Calculated properties

| Crystal | Case | Theory | Remark | Result |
|---|---|---|---|---|
| otherwise H-terminated Si(110) | band of the Si-H stretch of SiH bonded to Ge and two Si (one mode per cell) at the reacting site after the step SiH2Cl* → SiH* + HCl(g) (at two bonded surface atoms (Ge-SiH2Cl and Ge-H)), lateral cell size 1.3 nm² | DFT (PBEsol) | not checked against measurements; the product may have lower forms; rough, from few k-points | infrared band strength per cell, summed over the two in-plane axes 70 km/mol |
| α-cristobalite SiO2(101) surface with 4.9 NH2/nm² | band of the wag of CH2 bonded to C and N (mixed with the umbrella of CH3 bonded to C; 3 modes per cell) at the reacting site after the step N-H* + Hf(NEtMe)4 → N-Hf(NEtMe)3* + HNEtMe, lateral cell size 1.6 nm² | r2SCAN+rVV10 | not checked against measurements; one of several forms of this termination; the product may have lower forms | IR intensity per cell with the field normal to the surface 4.6 km/mol |